Task: estimate the r2SCAN result for Fe1 Ga2 Mg1 Pd4 (P4/mmm).
Answer: mean Bader basin volume (Mg) 5.2 Å³, mean Bader basin volume (Fe) 10.8 Å³, mean Bader basin volume (Pd) 18.5 Å³ and mean Bader basin volume (Ga) 13.1 Å³